| Formula | System | Theory | Remark | C_Q (e²qQ/h) of ¹⁷O [MHz] |
|---|---|---|---|---|
| low-density a-InGaZnO4 (ρ = 5.53 g/cm³) | O atom (bonded to 1 In and 2 Ga at 1.89 to 2.07 Å), defect-free, melt-quenched sample 6 | LAK on r2SCAN geometries | such values missed their lab check; a learned potential made the glass | 5.66 |